DFT results

SevenNet-0 (machine-learned potential) gives Na2H2OTe (Pm) (remark: without LO-TO splitting) an ω_max(Γ) of 3745 cm^-1.